crystal, symmetry, method, intraband plasma frequency [eV], root-mean-square Fermi velocity [×10⁵ m/s], ρλ [×10⁻¹⁶ Ω m²], "ħω_p,min [eV]", largest intraband plasma frequency [eV], ρλ along the most favorable axis [×10⁻¹⁶ Ω m²]
monoclinic Sr₂NiSb₂, #12, r2SCAN+rVV10, 2.25, 3.34, 36.1, 0.93, 3.36, 19.1
tetragonal Ba₂PdGa₄Ge₃, #115, DFT (r2SCAN), 2.94, 4.76, 31.0, 1.52, 3.44, 23.6
orthorhombic Y₃SbAs₂, #71, r2SCAN+rVV10, 2.04, 6.63, 79.0, 1.95, 2.11, 73.4
tetragonal Ag₁₂ZnSn₃, #123, DFT (r2SCAN), 6.88, 10.8, 11.7, 6.57, 7.03, 11.2